DFT results

When a surface W atom (bonded to 10 W, and to N of the adsorbate; 0.1 Å above the adsorbate-free surface's top heavy atom; one of 2 alike) beside intact adsorbed imidazole on clean (110) surface of tungsten (adsorption density 0.88 nm⁻²) is calculated with PBEsol ΔSCF on r²SCAN+rVV10 geometries (remark: its lab check passed, but had no case like this), the W 4f7/2 core-level binding energy (CLBE, Fermi-level reference, aligned to one measured peak) is 31.32 eV and the XPS chemical shift of W 4f7/2 from the substrate component is -0.07 eV.